First-principles data

According to WC, cubic perovskite BTO (applied [001]–[110] shear of +5.4%) has an electron effective mass m* of 0.54 m_0. Measurements on BaTiO3 (P4mm) find an electron mass of 6.5 m_e (n-type).

According to PBEsol, HfZrO<sub>3</sub>Te in Pmm2, no. 25 has a formation energy per atom of -2.73 eV per atom.

According to rev-vdW-DF2, Tl<sub>2</sub>ClI in Amm2, no. 38 has a lattice constant a of 5.022 Å, a lattice constant b of 4.525 Å, a c of 12.51 Å, a crystallographic density D<sub>x</sub> of 6.674 g cm⁻³, a ⟨d<sub>NN</sub>⟩ of 3.137 Å and a shortest I–neighbor distance in the first coordination shell of 3.304 Å.

At the GLLB-SC level, Ge3Si3N8 in Imm2 shows an electron effective mass m* of 0.39 m_0.

At the PET-OMat-S (machine-learned potential) level, La<sub>2</sub>TiBiO<sub>6</sub> in P4/mmm, no. 123 shows a lowest ω<sub>opt</sub>(Γ) (< 0 if imaginary) of -248.8 cm-1.

According to SevenNet-l3i5 (machine-learned potential), Ta<sub>3</sub>NbC<sub>4</sub> in Pm-3m, no. 221 (ε<sub>biax</sub> = +2.4% in the (001) plane) has an energy difference ΔE with respect to the unstrained lattice of 27.89 meV/atom and a direction-averaged in-plane stress σ<sub>ip</sub> (positive for tension) of 15.83 GPa.

At the optB88-vdW level, ZnCdTe<sub>2</sub> in P3m1, no. 156 ([11-20] axis strained uniaxially by -1.5%) shows a calculated min. direct gap of 0.484 eV.

At the PBEsol level, NbCu in P4/mmm shows a Debye temperature derived from elastic moduli of 350.8 K.

At the PBE level, WSbO5 in Pnma shows a cell volume per atom of 17.5 Å^3/atom.

At the PET-MAD-S 1.6 (machine-learned potential) level, InBr (indium(I) bromide) in Pm-3m, no. 221 shows an isotropic aggregate V<sub>P</sub> of 2.559 km/s, a transverse sound velocity v<sub>t</sub> of the polycrystalline aggregate of 1.238 km/s and a Debye temperature derived from elastic moduli of 131.2 K.

At the PBE level, Er<sub>3</sub>CrGe<sub>2</sub> in Pnma, no. 62 shows a formation energy per atom of -0.52 eV per atom.

At the PBEsol level, a nanosheet of NaGaSe<sub>2</sub> (remark: doubtful) shows an E<sub>vac</sub> − E<sub>F</sub> of 5.42 eV.